| Crystal | Symmetry | Method | net magnetization after relaxing the spin orientations [T] | net moment per magnetic atom from an unconstrained noncollinear calculation [μB] |
|---|---|---|---|---|
| orthorhombic CaCu$_2$MnTc$_4$O$_{12}$ | Immm, #71 | r2SCAN+U | 0.14 | 0.36 |